Relaxed structures from a DFT study of RhCl(CO)2 adsorbed on Rh(111) precovered with 15.9 Zn per nm²

They can include metastable forms and reference structures, such as a clean host or a free molecule. Learned potentials proposed many of the starting structures, and made any amorphous part.

A slab (C2ClO2Rh65Zn16), relaxed in rev-vdW-DF2 with the first 32 atoms held:
86
Lattice="10.7803 0 0 -5.3901 9.336 0 0 0 25" pbc="T T F"
Rh 0 1.556 6
Rh 2.695 1.556 6
Rh 5.39 1.556 6
Rh 8.085 1.556 6
Rh -1.347 3.89 6
Rh 1.347 3.89 6
Rh 4.043 3.89 6
Rh 6.738 3.89 6
Rh -2.695 6.224 6
Rh 0 6.224 6
Rh 2.695 6.224 6
Rh 5.39 6.224 6
Rh -4.043 8.558 6
Rh -1.348 8.558 6
Rh 1.348 8.558 6
Rh 4.043 8.558 6
Rh 1.347 0.778 8.2
Rh 4.043 0.778 8.2
Rh 6.738 0.778 8.2
Rh 9.433 0.778 8.2
Rh 0 3.112 8.2
Rh 2.695 3.112 8.2
Rh 5.39 3.112 8.2
Rh 8.085 3.112 8.2
Rh -1.347 5.446 8.2
Rh 1.347 5.446 8.2
Rh 4.043 5.446 8.2
Rh 6.738 5.446 8.2
Rh -2.695 7.78 8.2
Rh 0 7.78 8.2
Rh 2.695 7.78 8.2
Rh 5.39 7.78 8.2
Rh 5.389 0.002 10.356
Rh -1.345 2.331 10.381
Rh 1.344 2.332 10.382
Rh 4.041 2.334 10.351
Rh 6.737 2.335 10.35
Rh -2.69 4.667 10.369
Rh -0.001 4.664 10.379
Rh 2.688 4.667 10.368
Rh 5.389 4.679 10.373
Rh -1.351 7.001 10.364
Rh 1.348 7.002 10.363
Rh 4.044 7.005 10.377
Rh 6.734 7.005 10.376
Rh -2.705 9.334 10.381
Rh 2.704 9.333 10.381
Rh 5.389 9.333 10.394
Rh -0.005 1.559 12.599
Rh 2.704 1.563 12.575
Rh 5.386 1.562 12.553
Rh 8.067 1.565 12.571
Rh -1.347 3.889 12.612
Rh 1.34 3.891 12.612
Rh 4.043 3.89 12.553
Rh 6.729 3.891 12.553
Rh -2.696 6.223 12.566
Rh -0.004 6.226 12.574
Rh 2.689 6.224 12.566
Rh 5.386 6.228 12.617
Rh -4.043 8.559 12.631
Rh -1.342 8.56 12.563
Rh 1.335 8.56 12.563
Rh 4.034 8.558 12.634
Zn 1.446 0.807 14.703
Zn 4.076 0.781 14.697
Zn 6.686 0.78 14.697
Zn 9.314 0.81 14.698
Zn 2.72 3.134 14.698
Zn 5.382 3.119 14.711
Zn 8.044 3.133 14.698
Zn 4.015 5.42 14.699
Zn 6.747 5.419 14.699
Zn -1.357 5.465 14.716
Zn 1.339 5.465 14.717
Zn -2.645 7.76 14.69
Zn -0.01 7.78 14.728
Zn 2.624 7.76 14.692
Zn -0.007 3.15 14.811
Zn 5.383 7.785 14.777
Rh -0.013 1.44 16.688
Cl 5.34 8.186 17.066
C 1.491 2.091 17.643
C 9.289 2.132 17.655
O 2.355 2.556 18.253
O 8.445 2.623 18.273

A slab (C2ClO2Rh65Zn16), relaxed in rev-vdW-DF2 with the first 32 atoms held:
86
Lattice="10.7803 0 0 -5.3901 9.336 0 0 0 25" pbc="T T F"
Rh 0 1.556 6
Rh 2.695 1.556 6
Rh 5.39 1.556 6
Rh 8.085 1.556 6
Rh -1.347 3.89 6
Rh 1.347 3.89 6
Rh 4.043 3.89 6
Rh 6.738 3.89 6
Rh -2.695 6.224 6
Rh 0 6.224 6
Rh 2.695 6.224 6
Rh 5.39 6.224 6
Rh -4.043 8.558 6
Rh -1.348 8.558 6
Rh 1.348 8.558 6
Rh 4.043 8.558 6
Rh 1.347 0.778 8.2
Rh 4.043 0.778 8.2
Rh 6.738 0.778 8.2
Rh 9.433 0.778 8.2
Rh 0 3.112 8.2
Rh 2.695 3.112 8.2
Rh 5.39 3.112 8.2
Rh 8.085 3.112 8.2
Rh -1.347 5.446 8.2
Rh 1.347 5.446 8.2
Rh 4.043 5.446 8.2
Rh 6.738 5.446 8.2
Rh -2.695 7.78 8.2
Rh 0 7.78 8.2
Rh 2.695 7.78 8.2
Rh 5.39 7.78 8.2
Rh 2.698 0.004 10.372
Rh 5.39 0.004 10.386
Rh 8.08 0.003 10.384
Rh 10.778 0 10.367
Rh 1.349 2.337 10.364
Rh 4.048 2.331 10.381
Rh 6.734 2.332 10.386
Rh 9.424 2.328 10.378
Rh 0.003 4.666 10.359
Rh 2.693 4.665 10.365
Rh 5.388 4.664 10.372
Rh 8.083 4.667 10.357
Rh -1.348 7.004 10.357
Rh 1.348 7.013 10.377
Rh 4.041 7.004 10.367
Rh 6.735 7.004 10.368
Rh -0.002 1.561 12.564
Rh 2.683 1.564 12.576
Rh 5.382 1.561 12.629
Rh 8.079 1.56 12.629
Rh -1.345 3.898 12.555
Rh 1.349 3.889 12.601
Rh 4.03 3.897 12.577
Rh 6.737 3.898 12.582
Rh -2.692 6.222 12.561
Rh -0.006 6.218 12.554
Rh 2.689 6.223 12.563
Rh 5.391 6.228 12.578
Rh -4.046 8.556 12.578
Rh -1.355 8.555 12.582
Rh 1.342 8.561 12.63
Rh 4.042 8.558 12.58
Zn 3.963 0.695 14.688
Zn 1.304 0.768 14.695
Zn 9.46 0.779 14.711
Zn -0.032 3.123 14.707
Zn 5.424 3.22 14.689
Zn 8.121 3.165 14.696
Zn -1.35 5.447 14.719
Zn 1.321 5.469 14.707
Zn 4.03 5.489 14.694
Zn 6.757 5.486 14.714
Zn -2.72 7.743 14.714
Zn -0.029 7.722 14.696
Zn 2.709 7.756 14.71
Zn 5.384 7.784 14.736
Zn 6.742 0.776 14.78
Zn 2.646 3.142 14.765
Rh 4.096 2.302 16.665
Cl 6.326 0.982 17.064
C 2.766 1.368 17.646
C 4.296 3.92 17.637
O 1.935 0.88 18.283
O 4.344 4.885 18.27

A slab (C2ClO2Rh65Zn16), relaxed in rev-vdW-DF2 with the first 32 atoms held:
86
Lattice="10.7803 0 0 -5.3901 9.336 0 0 0 25" pbc="T T F"
Rh 0 1.556 6
Rh 2.695 1.556 6
Rh 5.39 1.556 6
Rh 8.085 1.556 6
Rh -1.347 3.89 6
Rh 1.347 3.89 6
Rh 4.043 3.89 6
Rh 6.738 3.89 6
Rh -2.695 6.224 6
Rh 0 6.224 6
Rh 2.695 6.224 6
Rh 5.39 6.224 6
Rh -4.043 8.558 6
Rh -1.348 8.558 6
Rh 1.348 8.558 6
Rh 4.043 8.558 6
Rh 1.347 0.778 8.2
Rh 4.043 0.778 8.2
Rh 6.738 0.778 8.2
Rh 9.433 0.778 8.2
Rh 0 3.112 8.2
Rh 2.695 3.112 8.2
Rh 5.39 3.112 8.2
Rh 8.085 3.112 8.2
Rh -1.347 5.446 8.2
Rh 1.347 5.446 8.2
Rh 4.043 5.446 8.2
Rh 6.738 5.446 8.2
Rh -2.695 7.78 8.2
Rh 0 7.78 8.2
Rh 2.695 7.78 8.2
Rh 5.39 7.78 8.2
Rh 2.693 0 10.351
Rh 5.389 0.001 10.35
Rh 1.341 2.333 10.368
Rh 4.042 2.345 10.373
Rh 6.742 2.333 10.369
Rh 9.431 2.33 10.379
Rh 0 4.668 10.363
Rh 2.696 4.671 10.377
Rh 5.387 4.671 10.376
Rh 8.082 4.667 10.364
Rh -1.349 7.003 10.356
Rh 1.356 6.999 10.381
Rh 4.041 6.999 10.394
Rh 6.728 7 10.381
Rh 2.698 9.333 10.38
Rh 5.386 9.334 10.382
Rh -0.007 1.557 12.611
Rh 2.696 1.556 12.553
Rh 5.382 1.557 12.553
Rh 8.086 1.555 12.612
Rh -1.351 3.892 12.574
Rh 1.341 3.89 12.566
Rh 4.039 3.894 12.617
Rh 6.737 3.889 12.566
Rh -2.69 6.226 12.563
Rh -0.013 6.226 12.562
Rh 2.686 6.224 12.634
Rh 5.39 6.225 12.63
Rh -4.034 8.565 12.576
Rh -1.351 8.564 12.553
Rh 1.329 8.567 12.57
Rh 4.038 8.561 12.599
Zn 1.373 0.799 14.697
Zn 4.034 0.785 14.711
Zn 6.696 0.799 14.699
Zn -0.009 3.131 14.717
Zn 2.667 3.085 14.699
Zn 5.399 3.085 14.7
Zn 8.075 3.13 14.716
Zn -1.358 5.447 14.728
Zn 1.276 5.426 14.692
Zn 6.787 5.426 14.69
Zn -2.661 7.783 14.697
Zn -0.051 7.782 14.697
Zn 2.576 7.815 14.697
Zn 5.489 7.806 14.703
Zn 9.428 0.816 14.81
Zn 4.037 5.451 14.777
Rh 4.031 8.442 16.688
Cl 3.959 5.853 17.066
C -5.23 9.061 17.64
C 2.57 9.166 17.658
O 1.037 0.166 18.249
O 7.13 0.343 18.276

A slab (C2ClO2Rh65Zn16), relaxed in rev-vdW-DF2 with the first 32 atoms held:
86
Lattice="10.7803 0 0 -5.3901 9.336 0 0 0 25" pbc="T T F"
Rh 0 1.556 6
Rh 2.695 1.556 6
Rh 5.39 1.556 6
Rh 8.085 1.556 6
Rh -1.347 3.89 6
Rh 1.347 3.89 6
Rh 4.043 3.89 6
Rh 6.738 3.89 6
Rh -2.695 6.224 6
Rh 0 6.224 6
Rh 2.695 6.224 6
Rh 5.39 6.224 6
Rh -4.043 8.558 6
Rh -1.348 8.558 6
Rh 1.348 8.558 6
Rh 4.043 8.558 6
Rh 1.347 0.778 8.2
Rh 4.043 0.778 8.2
Rh 6.738 0.778 8.2
Rh 9.433 0.778 8.2
Rh 0 3.112 8.2
Rh 2.695 3.112 8.2
Rh 5.39 3.112 8.2
Rh 8.085 3.112 8.2
Rh -1.347 5.446 8.2
Rh 1.347 5.446 8.2
Rh 4.043 5.446 8.2
Rh 6.738 5.446 8.2
Rh -2.695 7.78 8.2
Rh 0 7.78 8.2
Rh 2.695 7.78 8.2
Rh 5.39 7.78 8.2
Rh 5.388 0 10.351
Rh 8.084 0.001 10.35
Rh -1.343 2.333 10.369
Rh 1.346 2.33 10.379
Rh 4.036 2.333 10.368
Rh 6.737 2.345 10.373
Rh -0.004 4.667 10.364
Rh 2.695 4.668 10.363
Rh 5.391 4.671 10.377
Rh 8.082 4.671 10.376
Rh -1.357 7 10.381
Rh 1.347 7.003 10.356
Rh 4.051 6.999 10.381
Rh 6.736 6.999 10.394
Rh -5.388 9.333 10.381
Rh -2.699 9.334 10.382
Rh 0.001 1.555 12.612
Rh 2.687 1.557 12.612
Rh 5.391 1.556 12.553
Rh 8.077 1.557 12.553
Rh -1.349 3.889 12.566
Rh 1.344 3.892 12.574
Rh 4.036 3.89 12.566
Rh 6.734 3.894 12.617
Rh -2.695 6.225 12.631
Rh 0.005 6.226 12.563
Rh 2.682 6.226 12.563
Rh 5.381 6.224 12.634
Rh -4.047 8.561 12.599
Rh -1.339 8.565 12.575
Rh 1.344 8.564 12.553
Rh 4.025 8.567 12.571
Zn 4.067 0.8 14.698
Zn 6.729 0.785 14.711
Zn 9.391 0.799 14.699
Zn -0.01 3.131 14.716
Zn 2.686 3.131 14.717
Zn 5.362 3.086 14.699
Zn 8.094 3.085 14.699
Zn -1.298 5.426 14.69
Zn 1.337 5.447 14.728
Zn 3.972 5.426 14.692
Zn -2.597 7.808 14.703
Zn 0.033 7.783 14.697
Zn 2.643 7.782 14.697
Zn 5.271 7.813 14.697
Zn 1.341 0.816 14.81
Zn 6.731 5.451 14.777
Rh -4.056 8.442 16.689
Cl 6.68 5.853 17.066
C -2.55 9.089 17.643
C 5.248 9.141 17.656
O 3.706 0.214 18.253
O 9.797 0.299 18.274

A slab (C2ClO2Rh65Zn16), relaxed in rev-vdW-DF2 with the first 32 atoms held:
86
Lattice="10.7803 0 0 -5.3901 9.336 0 0 0 25" pbc="T T F"
Rh 0 1.556 6
Rh 2.695 1.556 6
Rh 5.39 1.556 6
Rh 8.085 1.556 6
Rh -1.347 3.89 6
Rh 1.347 3.89 6
Rh 4.043 3.89 6
Rh 6.738 3.89 6
Rh -2.695 6.224 6
Rh 0 6.224 6
Rh 2.695 6.224 6
Rh 5.39 6.224 6
Rh -4.043 8.558 6
Rh -1.348 8.558 6
Rh 1.348 8.558 6
Rh 4.043 8.558 6
Rh 1.347 0.778 8.2
Rh 4.043 0.778 8.2
Rh 6.738 0.778 8.2
Rh 9.433 0.778 8.2
Rh 0 3.112 8.2
Rh 2.695 3.112 8.2
Rh 5.39 3.112 8.2
Rh 8.085 3.112 8.2
Rh -1.347 5.446 8.2
Rh 1.347 5.446 8.2
Rh 4.043 5.446 8.2
Rh 6.738 5.446 8.2
Rh -2.695 7.78 8.2
Rh 0 7.78 8.2
Rh 2.695 7.78 8.2
Rh 5.39 7.78 8.2
Rh -0.001 0.004 10.364
Rh 2.698 0.003 10.379
Rh 5.39 0.004 10.382
Rh 8.082 0.01 10.381
Rh 1.351 2.33 10.369
Rh 4.047 2.333 10.38
Rh 6.74 2.337 10.394
Rh 9.429 2.336 10.376
Rh -0.01 4.663 10.373
Rh 2.694 4.668 10.35
Rh 5.397 4.662 10.381
Rh 8.083 4.665 10.377
Rh -4.042 7.002 10.363
Rh -1.35 7.008 10.368
Rh 1.346 7.003 10.351
Rh 4.041 7.002 10.356
Rh 0 1.558 12.566
Rh 2.696 1.556 12.612
Rh 5.385 1.559 12.599
Rh 8.084 1.556 12.63
Rh -1.353 3.891 12.617
Rh 1.343 3.897 12.553
Rh 4.026 3.901 12.571
Rh 6.733 3.898 12.634
Rh -2.698 6.23 12.566
Rh 0 6.223 12.553
Rh 2.688 6.224 12.553
Rh 5.382 6.234 12.562
Rh 1.346 8.547 12.575
Rh -4.046 8.56 12.574
Rh -1.352 8.564 12.611
Rh 4.044 8.553 12.563
Zn 6.763 0.679 14.703
Zn 9.475 0.745 14.69
Zn 1.327 0.777 14.716
Zn 0.028 3.118 14.7
Zn 2.656 3.138 14.699
Zn 5.301 3.199 14.697
Zn 1.337 5.45 14.711
Zn -1.339 5.483 14.699
Zn 4.015 5.489 14.697
Zn 6.72 5.518 14.692
Zn -0.006 7.747 14.697
Zn 2.709 7.75 14.697
Zn -2.716 7.778 14.717
Zn 5.385 7.789 14.728
Zn 4.007 0.765 14.811
Zn 8.078 3.115 14.777
Rh 5.485 1.626 16.688
Cl 7.699 2.97 17.066
C 5.692 0 17.641
C 4.136 2.545 17.657
O 3.284 3.019 18.276
O 0.345 8.356 18.251

A slab (C2ClO2Rh65Zn16), relaxed in rev-vdW-DF2 with the first 32 atoms held:
86
Lattice="10.7803 0 0 -5.3901 9.336 0 0 0 25" pbc="T T F"
Rh 0 1.556 6
Rh 2.695 1.556 6
Rh 5.39 1.556 6
Rh 8.085 1.556 6
Rh -1.347 3.89 6
Rh 1.347 3.89 6
Rh 4.043 3.89 6
Rh 6.738 3.89 6
Rh -2.695 6.224 6
Rh 0 6.224 6
Rh 2.695 6.224 6
Rh 5.39 6.224 6
Rh -4.043 8.558 6
Rh -1.348 8.558 6
Rh 1.348 8.558 6
Rh 4.043 8.558 6
Rh 1.347 0.778 8.2
Rh 4.043 0.778 8.2
Rh 6.738 0.778 8.2
Rh 9.433 0.778 8.2
Rh 0 3.112 8.2
Rh 2.695 3.112 8.2
Rh 5.39 3.112 8.2
Rh 8.085 3.112 8.2
Rh -1.347 5.446 8.2
Rh 1.347 5.446 8.2
Rh 4.043 5.446 8.2
Rh 6.738 5.446 8.2
Rh -2.695 7.78 8.2
Rh 0 7.78 8.2
Rh 2.695 7.78 8.2
Rh 5.39 7.78 8.2
Rh 0 0 10.363
Rh 2.696 0.003 10.377
Rh 5.387 0.003 10.376
Rh 8.082 -0.001 10.364
Rh -1.348 2.336 10.356
Rh 1.356 2.331 10.381
Rh 4.041 2.331 10.394
Rh 6.728 2.332 10.381
Rh -0.001 4.669 10.35
Rh 2.698 4.665 10.381
Rh 5.386 4.666 10.382
Rh 8.083 4.668 10.351
Rh -1.348 7.013 10.373
Rh 1.352 7.001 10.369
Rh 4.041 6.998 10.379
Rh 6.731 7.001 10.368
Rh -0.013 1.558 12.563
Rh 2.686 1.556 12.634
Rh 5.39 1.557 12.63
Rh 8.091 1.558 12.563
Rh -1.351 3.896 12.553
Rh 1.33 3.899 12.571
Rh 4.038 3.893 12.599
Rh 6.746 3.897 12.575
Rh -2.694 6.224 12.553
Rh -0.008 6.225 12.553
Rh 2.696 6.223 12.612
Rh 5.383 6.225 12.611
Rh -4.049 8.558 12.566
Rh -1.351 8.562 12.617
Rh 1.347 8.557 12.566
Rh 4.039 8.56 12.574
Zn 1.277 0.758 14.692
Zn 6.787 0.758 14.69
Zn 9.422 0.779 14.728
Zn -0.051 3.114 14.697
Zn 2.576 3.146 14.697
Zn 5.489 3.139 14.703
Zn 8.119 3.115 14.697
Zn -1.356 5.453 14.711
Zn 1.306 5.467 14.699
Zn 6.763 5.468 14.698
Zn -2.723 7.753 14.699
Zn 0.009 7.753 14.7
Zn 2.685 7.798 14.716
Zn 5.381 7.799 14.717
Zn 4.037 0.783 14.777
Zn 4.037 5.484 14.811
Rh 4.03 3.774 16.688
Cl 3.972 1.184 17.066
C 5.543 4.407 17.642
C 2.561 4.485 17.657
O 6.414 4.858 18.252
O 1.725 4.989 18.274
